Task: estimate the LAK on r2SCAN geometries result for an O atom (bonded to 2 Ga and 1 Zn; 2.93 Å from the defect) at interstitial H (charge +1; as a hydroxyl; nearest metals Ga at 2.5 Å, Zn at 2.5 Å, Ga at 2.7 Å, Ga at 3.4 Å and In at 3.4 Å) in amorphous InGaZnO4 (cooled at 270 K/ps) (remark: such values missed their lab check; a learned potential made the glass; the sign means little, as η is near 1).
Answer: ¹⁷O quadrupolar coupling constant C_Q 3.63 MHz